Computed values

formula, system, functional, remark, "base-10 logarithm of the per-site net rate in s⁻¹ at 150 °C, assuming no competing reactions", "base-10 logarithm of the per-site net rate in s⁻¹ at 250 °C, assuming no competing reactions", "base-10 logarithm of the per-site net rate in s⁻¹ at 350 °C, assuming no competing reactions"
a-SiO2 (4.1 OH/nm²), "reaction O-[C4H12NSi]* + HfI4 → O-HfI3* + [C4H12NSi]I at a full inhibitor layer of bis(dimethylamino)dimethylsilane (bound by SiMe2(NMe2)2 + H* → SiC4H12N* + C2H7N; 2.1 per nm²), less one molecule per cell,, supercell area 1.45 nm², p_gas = 10 Pa", transition-state theory on HSE06-D3(BJ)//r2SCAN+rVV10, not checked against measurements; one patch of a glass that a learned potential made; the reference layer relaxed to a lower form; the slab has a lower form; with estimated vibrations, -8.9, -7.4, -6.5